DFT results

crystal & case & method & highest filled level relative to the vacuum (on the atom's side) [eV] & lowest empty level relative to the vacuum (on the atom's side) [eV] \\
\hline
Ti on free-standing pristine 1L h-BN under +6% biaxial strain (tensile) & as-landed position, N$_{sheet}$ = 72 with PBC & HSE06+rVV10 on r2SCAN+rVV10 geometries & -3.56 & -1.89 \\
1T-ZrS$_{2}$ monolayer, free-standing, with adjacent upper-face and lower-face S vacancies at minimum separation and one V atom & as-landed position, N$_{sheet}$ = 46 with PBC & r2SCAN+rVV10 & -5.24 & -4.99 \\